First-principles data

[DFT (r2SCAN)] CaAg6Al6 in C2/m, neutral vacant Al site (site 2 of 2), 26-atom simulation cell: mean radial displacement of the defect's first coordination shell (positive outward) = -0.058 Å, maximum atomic displacement in the host lattice = 0.136 Å
[DFT (r2SCAN)] Ba2Ag2Se3 in P-1, neutral Ag antisite on the Se site (4-fold site), 28-atom simulation cell: mean radial displacement of the defect's first coordination shell (positive outward) = 0.059 Å, maximum atomic displacement in the host lattice = 0.242 Å
[HSE06+D3] Sb4SSe3Te2 in Cm, neutral vacant Te site (3-fold site), 30-atom simulation cell: mean radial displacement of the defect's first coordination shell (positive outward) = -0.188 Å, maximum atomic displacement in the host lattice = 0.434 Å
[DFT (r2SCAN)] HgCr2Se4 in Fd-3m, neutral vacant Se site, 28-atom simulation cell: mean radial displacement of the defect's first coordination shell (positive outward) = -0.404 Å, maximum atomic displacement in the host lattice = 1.762 Å
[DFT (PBEsol)] AuCu3-type UAl3, neutral vacant Al site, 32-atom simulation cell: mean radial displacement of the defect's first coordination shell (positive outward) = 0.003 Å, maximum atomic displacement in the host lattice = 0.050 Å
[DFT (r2SCAN)] La2Pd2PAsO2 in P4mm, neutral As-on-P antisite, 32-atom cell: mean radial displacement of the defect's first coordination shell (positive outward) = 0.060 Å, maximum atomic displacement in the host lattice = 0.075 Å
[r2SCAN+D3(BJ)] Hf3Ti2S2Se8 in C2/m, neutral Hf vacancy (next to 6 Se), 45-atom cell (remark: doubtful: the cell, or its vacuum, may be too small for this result): mean radial displacement of the defect's first coordination shell (positive outward) = 0.026 Å, maximum atomic displacement in the host lattice = 1.005 Å
[DFT (r2SCAN)] ordered Cd0.375Zn0.625Te in Pmm2, neutral Cd antisite on the Zn site (site 1 of 4), 32-atom simulation cell: mean radial displacement of the defect's first coordination shell (positive outward) = 0.136 Å, maximum atomic displacement in the host lattice = 0.147 Å